DFT results

Task: estimate the PET-MAD-S 1.6 (machine-learned potential) result for tetragonal MgGeSn2N4 [I-4].
Answer: c11 167.2 GPa, c12 83.68 GPa, c13 105.9 GPa, c33 137.0 GPa and c44 -378.8 GPa

Q: What does SevenNet-l3i5 (machine-learned potential) give for cubic WCoNi2 [F-43m]?
A: The c11 is 203.4 GPa, the c12 is 267.9 GPa and the c44 is 157.0 GPa.